Computed values

Q: What does r2SCAN+rVV10 shifted to the HSE06 gap give for I4RbSnTl (I4mm)?
A: The static refractive index n(0) is 2.55, the high-frequency relative permittivity is 6.51, the real part of the complex refractive index at 589 nm is 2.61, the optical birefringence (λ → ∞) is 0.358, the 589 nm birefringence is 0.117 and the energy at which direct absorption first reaches 1 per micrometre is 1.14 eV.

Task: estimate the r2SCAN shifted to the HSE06 gap result for AgLuOTe (P4/nmm).
Answer: static refractive index n(0) 2.85, high-frequency relative permittivity 8.10, real part of the complex refractive index at 589 nm 3.29, optical birefringence (λ → ∞) 0.093, 589 nm birefringence 0.128 and energy at which direct absorption first reaches 1 per micrometre 2.00 eV

Q: What does r2SCAN+rVV10 shifted to the HSE06 gap give for acetonitrile (Cmc21)?
A: The static refractive index n(0) is 1.60, the high-frequency relative permittivity is 2.56, the real part of the complex refractive index at 589 nm is 1.62, the optical birefringence (λ → ∞) is 0.194, the 589 nm birefringence is 0.205 and the νd is 55.

Task: estimate the r2SCAN+U shifted to the HSE06 gap result for Mn3(PO4)2 (P21/c).
Answer: static refractive index n(0) 1.68, high-frequency relative permittivity 2.83, real part of the complex refractive index at 589 nm 1.70, optical birefringence (λ → ∞) 0.035, 589 nm birefringence 0.036 and νd 59

Task: estimate the r2SCAN+rVV10 shifted to the HSE06 gap result for AlCs6Sb3 (P21/m).
Answer: static refractive index n(0) 2.66, high-frequency relative permittivity 7.09, real part of the complex refractive index at 589 nm 3.27, optical birefringence (λ → ∞) 0.331, 589 nm birefringence 0.674 and energy at which direct absorption first reaches 1 per micrometre 1.62 eV

Task: estimate the r2SCAN shifted to the HSE06 gap result for AgF6Rb2Zn (I4/mmm).
Answer: static refractive index n(0) 1.78, high-frequency relative permittivity 3.15, real part of the complex refractive index at 589 nm 2.09, optical birefringence (λ → ∞) 0.249, 589 nm birefringence 0.459 and energy at which direct absorption first reaches 1 per micrometre 2.33 eV

Q: What does r2SCAN shifted to the HSE06 gap give for Sc6PoO12 (R-3)?
A: The static refractive index n(0) is 2.09, the high-frequency relative permittivity is 4.36, the real part of the complex refractive index at 589 nm is 2.15, the optical birefringence (λ → ∞) is 0.045, the 589 nm birefringence is 0.048 and the νd is 22.

Q: What does r2SCAN shifted to the HSE06 gap give for AsBePSn (I212121)?
A: The static refractive index n(0) is 3.20, the high-frequency relative permittivity is 10.2, the real part of the complex refractive index at 589 nm is 3.74, the optical birefringence (λ → ∞) is 0.145, the 589 nm birefringence is 0.285 and the energy at which direct absorption first reaches 1 per micrometre is 2.16 eV.

Task: estimate the r2SCAN shifted to the HSE06 gap result for INa3O4 (Pmn21).
Answer: static refractive index n(0) 1.84, high-frequency relative permittivity 3.40, real part of the complex refractive index at 589 nm 1.90, optical birefringence (λ → ∞) 0.161, 589 nm birefringence 0.165 and νd 17

Task: estimate the r2SCAN shifted to the HSE06 gap result for Ba2MnSe2F2 (P-4m2).
Answer: static refractive index n(0) 2.09, high-frequency relative permittivity 4.38, real part of the complex refractive index at 589 nm 2.19, optical birefringence (λ → ∞) 0.087, 589 nm birefringence 0.121 and νd 14

Task: estimate the r2SCAN+U shifted to the HSE06 gap result for FFeLiNaO4P (Pnma).
Answer: static refractive index n(0) 1.61, high-frequency relative permittivity 2.59, real part of the complex refractive index at 589 nm 1.63, optical birefringence (λ → ∞) 0.007, 589 nm birefringence 0.008 and νd 59

Task: estimate the r2SCAN shifted to the HSE06 gap result for Tl2ScIO8 (Cmmm).
Answer: static refractive index n(0) 2.14, high-frequency relative permittivity 4.60, real part of the complex refractive index at 589 nm 2.28, optical birefringence (λ → ∞) 0.153, 589 nm birefringence 0.197 and energy at which direct absorption first reaches 1 per micrometre 2.30 eV

Task: estimate the r2SCAN shifted to the HSE06 gap result for FeLa2N3 (Immm).
Answer: static refractive index n(0) 3.39, high-frequency relative permittivity 11.5, real part of the complex refractive index at 589 nm 4.26, optical birefringence (λ → ∞) 0.273, 589 nm birefringence 2.576 and energy at which direct absorption first reaches 1 per micrometre 1.21 eV

Q: What does r2SCAN shifted to the HSE06 gap give for SrCa(CO3)2 (Pmc21)?
A: The static refractive index n(0) is 1.64, the high-frequency relative permittivity is 2.69, the real part of the complex refractive index at 589 nm is 1.65, the optical birefringence (λ → ∞) is 0.120, the 589 nm birefringence is 0.127 and the νd is 68.

Task: estimate the r2SCAN shifted to the HSE06 gap + spin-orbit coupling result for BiFO3Te (P21/m).
Answer: static refractive index n(0) 1.96, high-frequency relative permittivity 3.82, real part of the complex refractive index at 589 nm 2.02, optical birefringence (λ → ∞) 0.194, 589 nm birefringence 0.223 and νd 21

Q: What does r2SCAN+U+rVV10 shifted to the HSE06 gap give for MnO4Pd (C2/m)?
A: The static refractive index n(0) is 2.71, the high-frequency relative permittivity is 7.32, the real part of the complex refractive index at 589 nm is 2.92, the optical birefringence (λ → ∞) is 0.646, the 589 nm birefringence is 0.759 and the νd is 10.

Q: What does r2SCAN+rVV10 shifted to the HSE06 gap give for BrH6N2Rb (C2/c)?
A: The static refractive index n(0) is 1.59, the high-frequency relative permittivity is 2.53, the real part of the complex refractive index at 589 nm is 1.61, the optical birefringence (λ → ∞) is 0.025, the 589 nm birefringence is 0.027 and the νd is 44.

Q: What does r2SCAN+rVV10 shifted to the HSE06 gap give for Ag2Br4F2Tc (P-1)?
A: The static refractive index n(0) is 2.22, the high-frequency relative permittivity is 4.92, the real part of the complex refractive index at 589 nm is 2.41, the optical birefringence (λ → ∞) is 0.236, the 589 nm birefringence is 0.403 and the energy at which direct absorption first reaches 1 per micrometre is 2.46 eV.

Task: estimate the r2SCAN+rVV10 shifted to the HSE06 gap result for Cl2Hg2P (C2/m).
Answer: static refractive index n(0) 2.46, high-frequency relative permittivity 6.04, real part of the complex refractive index at 589 nm 2.62, optical birefringence (λ → ∞) 0.106, 589 nm birefringence 0.133 and νd 12

Task: estimate the r2SCAN+U+rVV10 shifted to the HSE06 gap result for CsKFe2Br8 (P-1).
Answer: static refractive index n(0) 1.81, high-frequency relative permittivity 3.28, real part of the complex refractive index at 589 nm 1.91, optical birefringence (λ → ∞) 0.033, 589 nm birefringence 0.043 and νd 8.2

Q: What does r2SCAN shifted to the HSE06 gap give for CdF4Tl2 (I4/mmm)?
A: The static refractive index n(0) is 1.81, the high-frequency relative permittivity is 3.28, the real part of the complex refractive index at 589 nm is 1.85, the optical birefringence (λ → ∞) is 0.025, the 589 nm birefringence is 0.027 and the νd is 28.

Q: What does r2SCAN shifted to the HSE06 gap give for CrO6SrTe (P-31c)?
A: The static refractive index n(0) is 1.93, the high-frequency relative permittivity is 3.72, the real part of the complex refractive index at 589 nm is 1.98, the optical birefringence (λ → ∞) is 0.162, the 589 nm birefringence is 0.199 and the νd is 18.

Task: estimate the r2SCAN shifted to the HSE06 gap result for potassium yttrium pentafluoride (Pnma).
Answer: static refractive index n(0) 1.45, high-frequency relative permittivity 2.10, real part of the complex refractive index at 589 nm 1.46, optical birefringence (λ → ∞) 0.003, 589 nm birefringence 0.003 and νd 100

Q: What does r2SCAN+rVV10 shifted to the HSE06 gap give for C11H15ClN4O2 (P-1)?
A: The static refractive index n(0) is 1.82, the high-frequency relative permittivity is 3.32, the real part of the complex refractive index at 589 nm is 1.92, the optical birefringence (λ → ∞) is 0.510, the 589 nm birefringence is 0.710 and the energy at which direct absorption first reaches 1 per micrometre is 3.10 eV.

Task: estimate the r2SCAN+rVV10 shifted to the HSE06 gap result for Al3AsTe3 (Cm).
Answer: static refractive index n(0) 2.79, high-frequency relative permittivity 7.77, real part of the complex refractive index at 589 nm 3.07, optical birefringence (λ → ∞) 0.090, 589 nm birefringence 0.151 and energy at which direct absorption first reaches 1 per micrometre 2.32 eV

Task: estimate the r2SCAN+rVV10 shifted to the HSE06 gap result for CaMo2O11Se2 (P-1).
Answer: static refractive index n(0) 2.08, high-frequency relative permittivity 4.34, real part of the complex refractive index at 589 nm 2.16, optical birefringence (λ → ∞) 0.175, 589 nm birefringence 0.212 and νd 19

Task: estimate the r2SCAN+U shifted to the HSE06 gap result for NiO8PbS2 (C2/m).
Answer: static refractive index n(0) 1.75, high-frequency relative permittivity 3.07, real part of the complex refractive index at 589 nm 1.77, optical birefringence (λ → ∞) 0.044, 589 nm birefringence 0.045 and νd 51

Q: What does r2SCAN shifted to the HSE06 gap give for EuKO8S2 (P-3m1)?
A: The static refractive index n(0) is 1.62, the high-frequency relative permittivity is 2.61, the real part of the complex refractive index at 589 nm is 1.69, the optical birefringence (λ → ∞) is 0.038, the 589 nm birefringence is 0.029 and the νd is 5.9.

Task: estimate the r2SCAN+rVV10 shifted to the HSE06 gap result for KC2O4N5·2H2O (P1).
Answer: static refractive index n(0) 1.73, high-frequency relative permittivity 2.99, real part of the complex refractive index at 589 nm 1.79, optical birefringence (λ → ∞) 0.466, 589 nm birefringence 0.561 and νd 14

Task: estimate the r2SCAN+U+rVV10 shifted to the HSE06 gap result for Cl2Cs2I2Mn (C2/m).
Answer: static refractive index n(0) 1.81, high-frequency relative permittivity 3.29, real part of the complex refractive index at 589 nm 1.86, optical birefringence (λ → ∞) 0.045, 589 nm birefringence 0.055 and νd 28

Q: What does r2SCAN+rVV10 shifted to the HSE06 gap give for Pb4Te2SeS (P2/m)?
A: The static refractive index n(0) is 4.29, the high-frequency relative permittivity is 18.4, the real part of the complex refractive index at 589 nm is 6.40, the optical birefringence (λ → ∞) is 0.032, the 589 nm birefringence is 0.317 and the energy at which direct absorption first reaches 1 per micrometre is 1.22 eV.

Q: What does r2SCAN+rVV10 shifted to the HSE06 gap give for Cs3LiPu2S6 (C2/m)?
A: The static refractive index n(0) is 2.30, the high-frequency relative permittivity is 5.31, the real part of the complex refractive index at 589 nm is 2.68, the optical birefringence (λ → ∞) is 0.266, the 589 nm birefringence is 0.694 and the energy at which direct absorption first reaches 1 per micrometre is 1.92 eV.